First-principles data

At the VASP (PBEsol with hybrid band edges) level, diamond (C), doped with 10^19.7 cm⁻³ B, grown at 1700 °C (remark: an upper limit) shows a log10 of the compensating charge concentration in cm⁻³ of 12.